Simulation summary

LaRuPd2Al4 (R-3m), neutral Pd-on-Al antisite (13-fold site), 32-atom cell / r2SCAN / mean radial shift ⟨Δr⟩ of the defect's first neighbours (negative if inward): 0.008 Å / largest displacement of a host atom: 0.144 Å